Simulation summary

Formula	Case	Theory	Result
one N2 molecule on free-standing monolayer 1H-MoS2 with one S vacancy in the upper face	in its physisorption well on the upper side	r²SCAN+rVV10	height of its centre of mass above the sheet's mid-plane 4.15 Å; lateral distance of its centre of mass from the defect's centre 0.33 Å; acute angle between the molecule's axis and the sheet's normal 69 degrees; Bader charge of the molecule -0.02 e; shortest distance from the molecule's N to the sheet's S 3.61 Å; shortest distance from the molecule's N to the sheet's Mo 4.25 Å
one HCl molecule on free-standing monolayer h-BN with a ten-atom hole (two fused rings) whose 8 rim atoms each carry one H	TS geometry for translocation, relaxed defect not the same on both sides, one termed the upper side	r²SCAN+rVV10	height of its centre of mass above the sheet's mid-plane -0.12 Å; lateral distance of its centre of mass from the defect's centre 0.11 Å; acute angle between the line from the molecule's Cl to its H and the sheet's normal 71 degrees; Bader charge of the molecule -0.01 e; shortest distance from the molecule's Cl to the sheet's H 2.52 Å; shortest distance from the molecule's H to the sheet's N 2.32 Å